First-principles data

1. amorphous SiO2 after drying, with 1.4 free OH/nm² and exposed, strained Si centers, O atom (in C6H15O3Si; bonded to C and Si; one of 2 alike) of reacted Si(OEt)4 (split into C6H15O3Si (on O) and C2H5O (on Si)), at a coverage of 0.69/nm²: r2SCAN ΔSCF on r2SCAN+rVV10 geometries (remark: its lab check passed, but had no case like this; one small patch, and a learned potential made the glass; the surface is metastable, as it has a lower form; other products may be lower) core-level O 1s binding energy (from the vacuum level of the adsorbate-free surface, calibrated to one measured line) 537.66 eV, core-level O 1s binding-energy shift (relative to the substrate's own line) -0.51 eV, initial-state part of the O 1s shift (relative to the substrate's own line) -0.48 eV, final-state (screening) part of the O 1s shift (relative to the substrate's own line) -0.03 eV
2. hydroxylated monoclinic HfO2(-111) surface (2.3 terminal OH/nm², 2.3 bridging OH/nm²), surface O atom (bonded to 3 Hf, and to Hf of the adsorbate; 1.1 Å below the adsorbate-free surface's top heavy atom) beside the adsorbed product of the step O-HfI3* + H2O → O-HfI2(OH)* + HI (earlier: HfI4 binds at O-H and loses I as HI), at a coverage of 0.76/nm²: HSE06 ΔSCF on r2SCAN+rVV10 geometries (remark: its lab check passed, but had no case like this; the product may have lower forms) core-level O 1s binding energy (from the vacuum level of the adsorbate-free surface, calibrated to one measured line) 535.52 eV, core-level O 1s binding-energy shift (relative to the substrate's own line) 0.33 eV
3. clean TiN(100) surface, O atom (bonded to Mo, and to Ti of the surface; one of 2 alike) of intact adsorbed MoO2Cl2, at a coverage of 0.86/nm²: PBEsol ΔSCF on r2SCAN+rVV10 geometries (remark: its lab check passed, but had no case like this) core-level O 1s binding energy (from the Fermi level, calibrated to one measured line) 530.02 eV
4. clean Co(0001) surface, O atom (bonded to O, and to Co of the surface) of intact adsorbed O2, at a coverage of 1.19/nm²: PBEsol ΔSCF on r2SCAN+rVV10 geometries (remark: at best metastable, as a reacted form is lower) core-level O 1s binding energy (from the Fermi level, calibrated to one measured line) 530.21 eV
5. clean Mo(110) surface, O atom (bonded to C, and to 3 Mo of the surface) of intact adsorbed tBuCOOH, at a coverage of 0.89/nm²: r2SCAN ΔSCF on r2SCAN+rVV10 geometries (remark: its lab check passed, but had no case like this) core-level O 1s binding energy (from the Fermi level, calibrated to one measured line) 531.80 eV
6. hydroxylated (0001) surface of α-Al2O3 with a bridging OH density of 15.3 nm⁻², surface O atom (bonded to 2 Al, and to Si of the adsorbate; accepting an H bond from O; 0.1 Å above the adsorbate-free surface's top heavy atom) beside the adsorbed product of the step O-H* + SiH2(NHtBu)2 → O-SiH2(NHtBu)* + tBuNH2, at a coverage of 0.73/nm²: r2SCAN ΔSCF on r2SCAN+rVV10 geometries (remark: its lab check passed, but had no case like this; the product may have lower forms) core-level O 1s binding energy (from the vacuum level of the adsorbate-free surface, calibrated to one measured line) 535.17 eV, core-level O 1s binding-energy shift (relative to the substrate's own line) 0.93 eV, initial-state part of the O 1s shift (relative to the substrate's own line) 0.63 eV, final-state (screening) part of the O 1s shift (relative to the substrate's own line) 0.30 eV
7. clean Al(111) surface, O atom (bonded to H and C, and to Al of the surface; donating an H bond to O) of intact adsorbed acetylacetone (enol), at a coverage of 0.91/nm²: RPBE ΔSCF on r2SCAN+rVV10 geometries (remark: its lab check passed, but had no case like this) core-level O 1s binding energy (from the Fermi level, calibrated to one measured line) 532.94 eV
8. clean AlN(10-10) surface, O atom (bonded to C, and to Al of the surface) of intact adsorbed acetylacetone (enol), at a coverage of 1.08/nm²: r2SCAN ΔSCF on r2SCAN+rVV10 geometries (remark: its lab check passed, but had no case like this; at best metastable, as a reacted form is lower) core-level O 1s binding energy (from the vacuum level of the adsorbate-free surface, calibrated to one measured line) 536.34 eV
9. bare monoclinic ZrO2(-111), surface O atom (bonded to 2 Zr, and to Si of the adsorbate; 0.1 Å above the adsorbate-free surface's top heavy atom) beside reacted SiH4 (split into SiH3 (on O) and H (on Zr)), coverage 0.75 per nm²: PBEsol ΔSCF on r2SCAN+rVV10 geometries (remark: its lab check passed, but had no case like this; other products may be lower) core-level O 1s binding energy (from the vacuum level of the adsorbate-free surface, calibrated to one measured line) 535.79 eV, core-level O 1s binding-energy shift (relative to the substrate's own line) 0.45 eV
10. clean NiAl(110) surface, O atom (bonded to 2 Al and Ni of the surface; one of 3 alike) of reacted O3 (split into 3 × O (on Al and Ni)), at a coverage of 1.08/nm²: r2SCAN ΔSCF on r2SCAN+rVV10 geometries (remark: its lab check passed, but had no case like this; other products may be lower) core-level O 1s binding energy (from the Fermi level, calibrated to one measured line) 529.57 eV
11. gaseous hexafluoroacetylacetone (enol) (Hhfac), O atom (bonded to C; accepting an H bond from O), free molecule: RPBE ΔSCF on r2SCAN+rVV10 geometries core-level O 1s binding energy (from the vacuum level, calibrated to one measured line) 538.70 eV, core-level O 1s binding-energy shift (relative to O bonded to 2 H in gaseous H2O) -1.20 eV
12. Ir(111) with a quarter monolayer of O adsorbed at fcc hollows in a (2×2) pattern, O atom (bonded to C and Mo) of intact adsorbed Mo(CO)6, at a coverage of 0.98/nm²: PBEsol ΔSCF on r2SCAN+rVV10 geometries (remark: its lab check passed, but had no case like this; partly dissociated, with a bond stretched by over 18%; at best metastable, as a reacted form is lower; a bond of the surface opens) core-level O 1s binding energy (from the Fermi level, calibrated to one measured line) 532.68 eV